Calculations on Pb4SnSTe2Se2 in C2/m with N12 (remark: doubtful: it includes the strain energy of another functional's geometry) yield an E_f of -0.35 eV per atom.

With PET-OMat-S (machine-learned potential), we obtain for La4BiAs2Te in Imma a compression modulus of 57 GPa.

Calculations on molybdenum disulfide in P63mc with LDA yield a mean density of states in a window of roughly ±0.2 eV centred on EF of 0.408 states/eV per atom.

Calculations on Li7Au2 in P-31m with r²SCAN yield a mean density of states in a window of roughly ±0.2 eV centred on EF of 0.312 states/eV per atom.

With rVV10, we obtain for C18H10Te4 in P-1 (remark: without LO-TO splitting) an ω_max(Γ) of 3128 cm-1.

Calculations on Li2CdSiS2Se2 in Cc with SevenNet-l3i5 (machine-learned potential) yield a VRH shear modulus G of 14.83 GPa, a Young's modulus (Voigt–Reuss–Hill average) of 39.08 GPa, a highest Gamma-point phonon wavenumber of the calculated cell of 498.0 cm-1, a configurational energy (Fmm2 ordering taken as zero) of -1.993 meV/atom, a VRH Poisson's ratio of 0.318 and a longitudinal sound speed in the polycrystalline material of 4.035 km/s.

With HISS, we obtain for UPt2In in I4/mmm (+1% biaxial strain parallel to (001)) a computed VBM–CBM gap of 0.00 eV.

Calculations on Hf4Nb4Mo in I4/mmm (uniaxial strain ε = +1.2% along [100]) with r²SCAN yield a mean density of states in a window of roughly ±0.2 eV centred on EF of 1.391 states/eV per atom, a strain-induced change in total energy of 1.098 meV/atom and an applied uniaxial stress (σ > 0 for tension) of 1.746 GPa.

With HSE06, we obtain for Fe2Co2Ga in R-3m a mean density of states in a window of roughly ±0.2 eV centred on EF of 0.319 states/eV per atom, a spin polarization near the Fermi level of -35.18 % and a max. atomic spin moment ms of 3.055 μ_B.

With r²SCAN, we obtain for V3GeN2 in P63/mmc (remark: doubtful: a missing or small moment may come from starting with too little spin, or none) an E_f of -0.90 eV per atom.

Calculations on La2CoNiCu2Si4 in P4mm with r²SCAN yield a unit-cell parameter a of 4.117 Å, a lattice parameter c of 9.707 Å, a crystallographic density Dx of 6.406 g/cm^3, a ⟨dNN⟩ of 2.524 Å, a min. Cu–1NN distance of 2.448 Å and a maximum distance from Cu to its first-shell neighbors of 2.475 Å.

Calculations on 21H-silicon carbide with r²SCAN+D3(BJ) yield a computed VBM–CBM gap of 1.97 eV. When SiC (α, P63mc) is measured, the band gap is 3.1 eV (0 K).